At the MS2 level, Pb substituting for Li in ilmenite-type LiNbO3 (space group R-3) (1 in 8) (remark: doubtful: it includes the strain energy of another functional's geometry) shows a ΔE_sub of 3.77 eV.
At the PBE level, Y substituting for Cd in CdZnO2 (space group P3m1) (1 in 9) (remark: doubtful: it includes the strain energy of another functional's geometry) shows a ΔE_sub of -5.58 eV.
At the SevenNet-l3i5 (machine-learned potential) level, substitutional niobium on the tantalum site in Mo1 S2 Ta1 Te2 (space group P-6m2) (site fraction 1/4) (remark: doubtful: it includes the strain energy of another functional's geometry) shows a ΔE_sub of -0.34 eV.
According to PBEsol, O substituting for N in CaN2 (space group I4/mmm) (1 in 16) has a ΔE_sub of -1.43 eV.
According to PET-OMat-S (machine-learned potential), substitutional scandium on the hafnium site in rocksalt HfN (site fraction 1/27) has a ΔE_sub of -0.78 eV.
At the MACE-MPA-0 (machine-learned potential) level, substitutional sulfur on the phosphorus site (next to 6 Os and 3 Zr) in Os1 P1 Zr1 (space group P31m) (site fraction 1/9) shows a ΔE_sub of 0.74 eV.
According to LDA, B substituting for Si in alpha-cristobalite SiO2 (space group P41212) (1 in 8) has a ΔE_sub of 4.04 eV.
According to MACE-MPA-0 (machine-learned potential), substitutional lead on the strontium site in Ba1 O6 Sr1 Ti2 (space group P4mm) (site fraction 1/4) has a ΔE_sub of 4.15 eV.
At the LDA level, substitutional cadmium on the aluminum site in Al1 Cu6 Ir1 (space group R-3m) (site fraction 1/4) shows a ΔE_sub of 1.06 eV.
At the PET-MAD-S 1.6 (machine-learned potential) level, substitutional antimony on the silicon site in ordered CoSi0.25Ge0.75 (space group R3) (site fraction 1/4) shows a ΔE_sub of 2.16 eV.
According to PET-OMAD-S (machine-learned potential), substitutional aluminum on the zinc site (site 2 of 3) in ordered Cd0.25Zn0.75O (space group R3m) (site fraction 1/12) has a ΔE_sub of -3.27 eV.
According to r²SCAN, substitutional gallium on the aluminum site in Al1 Mo1 Ru2 (space group Fm-3m) (site fraction 1/8) has a ΔE_sub of 0.75 eV.
According to RPBE, substitutional phosphorus on the arsenic site (site 1 of 4) in Al5 As6 Ga1 (space group Pmm2) (site fraction 1/12) (remark: doubtful: it includes the strain energy of another functional's geometry) has a ΔE_sub of -0.20 eV.
At the SCAN level, substitutional nickel on the ruthenium site in La1 Ru1 Si1 (space group P4/nmm) (site fraction 1/8) (remark: doubtful: it includes the strain energy of another functional's geometry) shows a ΔE_sub of 0.40 eV.
At the PET-OMAD-S (machine-learned potential) level, Pb substituting for Ge (site 2 of 7) in SiGe (space group Cm) (1 in 21) shows a ΔE_sub of 1.15 eV.
According to PBEsol, substitutional cerium on the silicon site in willemite-II Si3N4 (site fraction 1/24) has a ΔE_sub of 1.90 eV.